AlB2-type YB2 [P6/mmm]; DFT (PBEsol) (remark: without LO-TO splitting); ω_max(Γ): 627 1/cm